DFT results

## bare p(2×2)-reconstructed Si₀.₅Ge₀.₅(100) surface with buckled dimers, recoil ejection of Ge from the surface, kick along the outward normal to the Ge atom, which has 3 Ge-Ge and 1 Ge-Si bonds to the surface and lies 1.50 Å below the highest atom, 1.22 nm² cell at 0 K, one trajectory after a recoil of 9.73 eV
r2SCAN molecular dynamics results
germanium height increase Δh at 10.19 fs: 0.51 Å
germanium height increase Δh at 21.73 fs: 1.04 Å
germanium height increase Δh at 34.34 fs: 1.57 Å
germanium height increase Δh at 45.49 fs: 2.00 Å
germanium height increase Δh at 59.56 fs: 2.51 Å
germanium height increase Δh at 74.88 fs: 3.02 Å